## GaCrRh2 (space group Fm-3m)
r²SCAN+SOC results
orbital moments (spins along [1 1 −1], Cr): 0.020 μB
orbital moments (spins along [1 −1 0], Cr): 0.025 μB

## SrMoB2O6 (space group R-3)
r²SCAN+SOC results
orbital moments (spins along c, Mo): -0.052 μB
orbital moments (spins along a, Mo): -0.125 μB

## EuCs2Br4 (space group I4/mmm)
r²SCAN+SOC results
orbital moments (spins along c, Eu): -0.002 μB
orbital moments (spins along a, Eu): 0.000 μB

## Pt3Ni3Mn2 (space group Pmmm)
r²SCAN+SOC results
orbital moments (spins along a, Mn): 0.018 μB
orbital moments (spins along b, Mn): 0.016 μB

## MnBi3Na4S8 (space group R-3m)
r²SCAN+SOC results
orbital moments (spins along c, Mn): 0.004 μB
orbital moments (spins along a, Mn): 0.004 μB

## CsCrCl3 (space group C2/c)
r²SCAN+SOC results
orbital moments (spins along [1 0 −0.79], Cr): -0.023 μB
orbital moments (spins along b, Cr): -0.013 μB

## Fe2Rh4GaAl (space group P4/mmm)
r²SCAN+SOC results
orbital moments (spins along c, Rh): 0.032 μB
orbital moments (spins along [110], Rh): 0.033 μB

## FeNb2Si2 (space group Immm)
r²SCAN+SOC results
orbital moments (spins along c, Fe): 0.057 μB
orbital moments (spins along b, Fe): 0.071 μB

## AlCo2Sc2 (space group Cmmm)
r²SCAN+SOC results
orbital moments (spins along c, Sc): -0.006 μB

## IrCo3Sc2 (space group P6_3/mmc)
r²SCAN+SOC results
orbital moments (spins along c, Sc): -0.009 μB

## MnMoGe (space group I4/mmm)
r²SCAN+SOC results
orbital moments (spins along c, Mn): 0.018 μB
orbital moments (spins along a, Mn): 0.032 μB

## Pt5Pd2Ni5 (space group C2/m)
r²SCAN+SOC results
orbital moments (spins along [0.73 0 1], Pd): 0.004 μB
orbital moments (spins along b, Pd): 0.004 μB

## InMnBrCl2 (space group P2_1/m)
r²SCAN+SOC results
orbital moments (spins along [−0.18 1 −0.36], Mn): 0.010 μB
orbital moments (spins along [0.61 0.75 1], Mn): 0.009 μB

## MnCs4As2S8 (space group P-1)
r²SCAN+SOC results
orbital moments (spins along [1 0.62 0.19], Mn): 0.005 μB
orbital moments (spins along [0.43 −0.37 1], Mn): 0.005 μB

## FeVHf (space group Imma)
r²SCAN+SOC results
orbital moments (spins along a, V): -0.057 μB
orbital moments (spins along a, Fe): 0.038 μB
orbital moments (spins along c, Hf): -0.012 μB
orbital moments (spins along c, V): -0.040 μB
orbital moments (spins along c, Fe): 0.046 μB

## CrInTe2 (space group R3m)
r²SCAN+SOC results
orbital moments (spins along c, In): -0.004 μB
orbital moments (spins along c, Cr): 0.028 μB
orbital moments (spins along a, In): 0.000 μB
orbital moments (spins along a, Cr): 0.016 μB

## AlNiPt2 (space group P4/mmm)
r²SCAN+SOC results
orbital moments (spins along c, Pt): 0.030 μB
orbital moments (spins along a, Ni): -0.010 μB

## CoNbHf2 (space group P4/mmm)
r²SCAN+SOC results
orbital moments (spins along c, Hf): -0.011 μB
orbital moments (spins along c, Nb): -0.012 μB
orbital moments (spins along a, Hf): -0.008 μB
orbital moments (spins along a, Nb): -0.009 μB
orbital moments (spins along a, Co): 0.068 μB

## InPtPd14 (space group Amm2)
r²SCAN+SOC results
orbital moments (spins along c, Pt): 0.105 μB
orbital moments (spins along a, Pt): 0.101 μB

## IrNi15Fe4 (space group P4/mmm)
r²SCAN+SOC results
orbital moments (spins along c, Ir): 0.181 μB
orbital moments (spins along [110], Ir): 0.219 μB

## FeMn3N (space group Cmmm)
r²SCAN+SOC results
orbital moments (spins along a, Fe): 0.051 μB
orbital moments (spins along b, Fe): 0.051 μB

## GdKS2 (space group R-3m)
r²SCAN+SOC results
orbital moments (spins along [0.05 0.10 1], Gd): 0.018 μB
orbital moments (spins along a, Gd): 0.017 μB

## VCr3AlTe8 (space group R3m)
r²SCAN+SOC results
orbital moments (spins along c, Al): 0.002 μB
orbital moments (spins along c, Cr): 0.018 μB
orbital moments (spins along a, Al): 0.000 μB
orbital moments (spins along a, Cr): 0.016 μB

## Pd3Mn (space group I4/mmm)
r²SCAN+SOC results
orbital moments (spins along c, Mn): 0.014 μB
orbital moments (spins along a, Mn): 0.016 μB